1. wurtzite ZnO [P63mc], vacancy of O, in its lowest form at each charge: DD-r2SCAN (remark: not checked against measurements) charge-state transition level (2+/0) referenced to the VBM 2.06 eV, pressure coefficient of ε(+2/0) − E$_{V}$ -70 meV/GPa, pressure coefficient of the (+2/0) transition level relative to the conduction band, as depth below the CBM 85 meV/GPa
2. amorphous InGaZnO$_{4}$ with a low mass density of 4.75 g cm⁻³, O atom (bonded to 2 In and 1 Ga; 3.20 Å from the defect) at an O vacancy (charge 0; the missing O was bonded to 2 In and 1 Zn; nearest metals Zn at 1.6 Å, In at 1.9 Å, In at 2.5 Å, Ga at 3.0 Å and Ga at 3.5 Å): HSE06 on r2SCAN geometries (remark: such values missed their lab check; a learned potential made the glass) ¹⁷O quadrupolar coupling constant C_Q 5.67 MHz
3. amorphous WO3 with 4.1 OH per nm² (a model of tungsten's native oxide), reaction MoOF4 → MoOF3* + F*, 1.46 nm² cell, gas at 10 Pa: transition-state theory on ωB97M-V//r2SCAN+rVV10 (remark: r2SCAN+rVV10 missed its lab check on sticking probabilities; one patch of a glass that a learned potential made; other bonds change too; with estimated vibrations) log10 k$_{fwd}$ (k$_{fwd}$ in s⁻¹, adsorbed reactant) at 250 °C 7.8
4. process Mo(NH$_{3}$)Br$_{3}$(a) → Mo(HBr)(NH$_{2}$)Br$_{2}$(a) on a β-Mo$_{2}$N(001) slab terminated by Mo/N: rev-vdW-DF2 (remark: this method puts whole depositions too far uphill) ΔE$_{rxn}$ (species adsorbed separately) 1.14 eV
5. anatase TiO2 with 2 In for Ti and 2 Sb for Ti in 8 formula units, lowest arrangement found, stress-free, space group P2221, the ideal anatase cell's axes a ≤ b, single domain at 0 K and fixed strain: LDA (remark: the same calculation in r2SCAN+rVV10 missed its lab check) average static permittivity ⟨ε$_{s}$⟩ 18.4, ε$_{s}$ along a 19.5, static permittivity in the b direction 19.5, zero-frequency relative permittivity for E ∥ c 16.3
6. palladium arsenide Pd$_{2}$As [Cmc2$_{1}$], r2SCAN-relaxed structure, a < c < b: HSE average carrier speed at the Fermi level 5.46 ×10⁵ m/s
7. tetragonal Hf$_{0.5}$Zr$_{0.5}$O$_{2}$ (P42/nmc) whose cation sites are 3.12% La and 3.12% Ga and whose O sites are 1.56% vacant for charge compensation, cell and ions relaxed to zero stress, single Hf$_{15}$Zr$_{15}$LaGaO$_{63}$ SQS cell: HSE (remark: the same calculation in r2SCAN+rVV10 missed its lab check; the tetragonal cell is distorted, and is tetragonal only on average; the cell is held, and may deform if free; linear only in small fields) mean static dielectric constant at fixed strain 41.8, smallest eigenvalue of the static ε$_{r}$ tensor at zero strain change 19.8, middle eigenvalue of the static dielectric tensor at fixed strain 41.3, largest principal low-frequency dielectric constant, clamped (fixed strain) 64.4
8. K + Os system (two neutral atoms in free space), lowest-lying state found, classical elastic scattering, repulsive part of the interaction, Os initially at rest, vs. K lab kinetic energy: scalar-relativistic r2SCAN (remark: not checked against measurements) nuclear stopping cross section at 121 eV 142 eV Å², nuclear stopping cross section at 362 eV 270 eV Å², nuclear stopping cross section at 1206 eV 498 eV Å², nuclear stopping cross section at 3617 eV 779 eV Å²
9. 3C-SiC, Fe-on-C substitution: r²SCAN Q$_{Bader}$(Fe), q = +3 0.03 e, Q$_{Bader}$(Fe), q = +2 -0.55 e, Q$_{Bader}$(Fe), q = +1 -0.81 e, Q$_{Bader}$(Fe), q = 0 -1.15 e
10. CsCl-type RuSi(110) slab with one Sn-for-Ru substitution 4.2 Å below its Ru/Si-terminated surface: rev-vdW-DF2 signed vertical distance of Sn above the clean slab's top atoms -4.15 angstrom, off-site displacement of Sn 0.09 angstrom, nearest Sn–Si separation 2.68 angstrom, nearest Sn–Ru separation 2.82 angstrom, net charge on tin (Bader partitioning) 0.45 e, maximum displacement of the host atoms 0.28 angstrom
11. tetragonal P42/nmc Hf$_{0.5}$Zr$_{0.5}$O$_{2}$ with Sc and Ta substituting 3.12% and 3.12% of the cations, respectively, cell and ions relaxed to zero stress, single Hf$_{15}$Zr$_{15}$ScTaO$_{64}$ SQS cell: HSE06 on r2SCAN+rVV10 geometries (remark: not checked against measurements) highest occupied level relative to that of the polar Pca2_1 phase, aligned at the anions -0.17 eV, CBM relative to the polar Pca21 phase's CBM, anion-aligned 0.08 eV
12. amorphous SiO2 with 4.1 OH per nm², reaction O-H* + HfCp2Me2 → O-Hf(C5H5)2Me* + CH4 (HfCp2Me2 = bis(cyclopentadienyl)dimethylhafnium) at a full inhibitor layer of trimethoxy(propyl)silane (bound by Si(nPr)(OMe)3 + H* → SiC5H13O2* + CH4O; 2.8 per nm²), less one molecule per cell,, 1.45 nm² cell: r2SCAN+rVV10 (remark: not checked against measurements; one patch of a glass that a learned potential made; the slab has a lower form) ΔE‡ relative to the separated reactants 0.07 eV, activation barrier relative to the adsorbed state 0.84 eV, ΔE$_{TS}$ = E$_{TS}$(with inhibitor) − E$_{TS}$(without inhibitor), best site on each surface 0.81 eV, E(adsorbed products) − E(separated reactants) -2.24 eV, reaction energy between isolated reactants and isolated products -1.90 eV
13. reaction Rh(C2H4)2(acac)(g) + 14 HCOOH(g) → Rh(s) + 23 CO(g) + 29/2 H2(g) + 7 H2O(g), acac: acetylacetonate: ωB97M-V with measured sublimation enthalpies (remark: this method missed its lab check) ΔH$_{rxn}$(298 K) 14.62 eV
14. the gas-phase dissociative electron attachment e⁻ + CH2ClBr → CH2Br + Cl⁻: PBE0-D3(BJ)//ωB97X-D3(BJ) (remark: not checked against measurements) thermochemical threshold E$_{th}$(0 K) -0.18 eV
15. a-Al$_{2}$O$_{3}$ with OH coverage of 7.2 nm⁻², C atom (bonded to O and 2 C; C-O 1.25 Å, C-C 1.39 to 1.54 Å) of intact adsorbed hexafluoroacetylacetone (enol), coverage 0.90 × 10¹⁴ cm⁻²: r2SCAN ΔSCF on r2SCAN+rVV10 geometries (remark: its lab check passed, but had no case like this; one small patch, and a learned potential made the glass; the surface is metastable, as it has a lower form; less sure, as electrons probably drifted into a level that the hole pulls down) binding energy E$_{b}$ of the carbon 1s level with respect to the vacuum level of the surface without adsorbates (calibrated to one measured line) 293.07 eV
16. the gas-phase dissociative electron attachment e⁻ + RuCl2(CO)3 → RuCl(CO)3 + Cl⁻: PBE0-D3(BJ)//ωB97X-D3(BJ) (remark: not checked against measurements) thermochemical threshold E$_{th}$(0 K) -0.54 eV